First-principles data

Formula  System  Method  d(Ge-Si) of the new bond, product [angstrom]  d(H-Si) of the new bond, product [angstrom]
otherwise H-saturated Si(001)(2×1) containing SB steps without rebonding  reaction GeH4(g) → GeH3* + H* (dissociative adsorption) at two neighbouring atoms of a step's edge (bare Si and bare Si), surface cell area 4.73 nm²  r2SCAN+rVV10  2.39  1.50